Computed values

At the optB88-vdW//rev-vdW-DF2 level, the reaction Ru(Me-amd)2(CO)* → Ru(Me-amd)2* + CO* on Ru(10-11) (Me-amd: N,N'-dimethylacetamidinate) (remark: the same calculation in rev-vdW-DF2 missed its lab check) shows a forward barrier Ea,fwd, referenced to the adsorbed reactant of 0.26 eV.